Calculated properties

| compound | case | theory | remark | electron affinity [eV] |
|---|---|---|---|---|
| In2SeS | sheet, +4% uniaxial strain in its plane, at right angles to a shortest lattice vector | PBE0@PBE | - | 3.95 |
| ordered H2Mg0.5Cd0.5O2 | two-dimensional (2D) nanosheet, +1% in-plane biaxial strain | DFT (PBEsol) | - | 1.61 |
| ordered Sn0.375Ge0.625S0.5Se0.5 | two-dimensional (2D) nanosheet, +1% in-plane biaxial strain | DFT-LDA | doubtful | 4.15 |
| HfSe2 | two-dimensional (2D) nanosheet, -0.5% in-plane biaxial strain | BLYP | - | 5.15 |
| ZrTe2I2 | two-dimensional (2D) nanosheet | DFT (PBEsol) | - | 4.34 |
| WO2 | sheet | DFT (PBEsol) | - | 4.90 |
| AsSbSTe2 | two-dimensional (2D) nanosheet, +1.5% in-plane biaxial strain | HSE06@PBE | doubtful: the k-points may have missed a band edge, or a crossing of bands | 4.74 |
| MoW2S6 | two-dimensional (2D) nanosheet | DFT (PBEsol) | - | 3.95 |
| Sn2ZnO3 | sheet | HSE03 | - | 2.64 |
| ordered In0.5Ga0.5Te | two-dimensional (2D) nanosheet | r2SCAN+rVV10 | doubtful | 3.89 |
| TiSSe | two-dimensional (2D) nanosheet | HSEsol | - | 5.54 |
| PtSSe | two-dimensional (2D) nanosheet | DFT (PBEsol) | doubtful | 4.12 |
| HfSnO3 | two-dimensional (2D) nanosheet | HSE06@PBE | - | 1.53 |
| ZrS2 | sheet, on the lattice of SnS2 | DFT-LDA | - | 5.52 |
| SnSSe | sheet | r2SCAN meta-GGA | - | 5.20 |
| PdPtS4 | two-dimensional (2D) nanosheet, +3% in-plane biaxial strain | PBE0@PBE | - | 4.87 |
| GaS | sheet, -1.2% biaxial strain in its plane | HSE06@PBE | - | 3.35 |
| CdInAlSe4 | sheet, on the lattice of CdInAlS4 | PBE+D3(BJ) | doubtful | 4.02 |
| GeSnI4 | sheet, -1.5% biaxial strain in its plane | HSE06+D3(BJ) | - | 3.63 |
| TiPtS2Se2 | sheet | r2SCAN meta-GGA | doubtful | 4.82 |
| ordered PbSn0.5Ge0.5S2 | two-dimensional (2D) nanosheet | HSE06@PBE | doubtful | 2.40 |
| BiCl3 | sheet, +1.6% uniaxial strain in its plane, at right angles to a shortest lattice vector, other dimensions held | DFT-LDA | - | 4.55 |
| HgSbSeS2 | two-dimensional (2D) nanosheet | PBE+D3(BJ) | - | 4.79 |
| MoSSe | two-dimensional (2D) nanosheet | DFT (PBEsol) | doubtful | 4.37 |